DFT results

Formula, Space group, System, Method, Remark, Result
LiIn2BiI6, R3, -, TPSS, doubtful: it includes the strain energy of another functional's geometry, formation energy per atom -0.70 eV per atom
InCuS2, C2/m, -, HSE06, -, highest Γ-point phonon frequency of the simulation cell 409.0 cm-1
Fr2NbSeICl4, I4mm, -, PBEsol, -, volume per atom 34.2 Å3/atom
VNb2S3, R32, -, PBEsol, -, DOS within ~0.4 eV of EF 0.683 states/eV per atom; mixing enthalpy with respect to P-6m2 NbS and P-6m2 VS 22.24 meV per atom; Voigt–Reuss–Hill shear modulus 112.3 GPa; isotropic Young's modulus in the Voigt–Reuss–Hill (VRH) scheme 282.1 GPa; highest Γ-point phonon frequency of the simulation cell 408.3 cm-1; Poisson's ratio from the Hill-averaged bulk and shear moduli 0.256
YTiInAl, P4mm, -, HSE06, not the ground state, DOS within ~0.2 eV of EF 0.329 states/eV per atom; spin polarisation near the Fermi level -4.47 %; largest single-site spin moment (m_max) 1.302 μB
Cd2SnGeN4, I-4, on the lattice of Zn2SnGeN4, B3LYP, without LO-TO splitting, highest optical phonon frequency at Γ 854 cm-1
ZnCuMgAu, F-43m, -, MS2, -, volume per atom 14.8 Å3/atom
InCuAgHf, F-43m, -, SCAN, -, volume per atom 17.2 Å3/atom
Mo2S3Se, Pm, -, PET-MAD-S 1.6 (machine-learned potential), doubtful: it includes the strain energy of another functional's geometry, formation energy per atom -0.78 eV per atom
GaAgPt2, P4/mmm, -, TM, -, volume per atom 15.1 Å3/atom
MgZn4Te5, I-4, -, r2SCAN, -, "lowest q = 0 optical phonon frequency ν_opt (minus sign if imaginary) 61.56 cm-1; average high-frequency dielectric constant 7.151; n_avg (long-wavelength limit, mean over directions) 2.674; optical birefringence (extraordinary minus ordinary) -0.001"
TiSnSeTe3, P3m1, -, MS1, -, calculated band gap 0.00 eV